Simulation summary

## VTiC in I-42d
MACE-MPA-0 (machine-learned potential) results
second-order elastic constant C11: 402.9 GPa
second-order elastic constant C12: 117.2 GPa
second-order elastic constant C13: 157.7 GPa
second-order elastic constant C33: 407.5 GPa
second-order elastic constant C44: 101.9 GPa

## In6TeSe2S12 in I4/m
PET-OMat-S (machine-learned potential) results
second-order elastic constant C11: 39.10 GPa
second-order elastic constant C12: -10.25 GPa
second-order elastic constant C13: 4.60 GPa
second-order elastic constant C33: 73.93 GPa
second-order elastic constant C44: -19.28 GPa
maximum zone-centre phonon frequency ω_max of the modelled cell: 337.8 cm⁻¹